We ran rev-vdW-DF2 on CH₃N(CH₃)CHCH(CH₃)O adsorbed on the Si-terminated NiSi₂(111) surface and found that its closest O(ads)–Si(surf) contact is 1.67 Å, its closest C(ads)–Si(surf) contact is 2.05 Å, its longest C–C bond in the adsorbed species is 1.57 Å, its C-O bond length of the adsorbed species is 1.44 Å and its longest C-N bond length in the adsorbate is 1.45 Å. When atomic O adsorbed on Si-terminated hexagonal MoSi2(10-11) is calculated with rev-vdW-DF2, the closest O(ads)–Si(surf) contact is 1.67 Å.